Computed values

At the DFT (PBEsol) level, bulk diffusion of F in fcc Al (remark: the same calculation in r2SCAN missed its lab check) shows a relative energy of substitutional F, referenced to the most stable F state there of 0.00 eV, an energy of the F_Al–v_Al pair above the most favourable F configuration there of 0.21 eV and a relative stability of the F interstitial (energy above the lowest-energy F state there) of 0.15 eV.